DFT results

## Cu diffusion along the coincidence interface of Ru(0001) with Si-terminated 3C-SiC(111), coincidence-site match of 4:3 surface cells, θ = 30°, SiC strain 1.4%, 1.4%
r²SCAN results
remark: this method missed its lab check; an idealized interface; metastable, as the host can rebuild around the defect
E_m of the Cu interstitial/interstitialcy along [2-1-10]: 0.53 eV
E_m of the Cu interstitial/interstitialcy along [01-10]: 0.53 eV